YAlGeO5 in Pbam, (201) surface by DFT (r2SCAN) → surface energy 1.3 J m⁻²
ZnSnN2 (zinc tin nitride) in #115, (113) facet by DFT (r2SCAN) → surface energy 1.9 J m⁻²
Co4Ge3As in Pm, (001) surface by DFT (r2SCAN) → surface energy 1.7 J m⁻²
CsSc4SnO2Te2 in P-3m1, (10-12) surface by DFT (r2SCAN) → surface energy 0.1 J m⁻²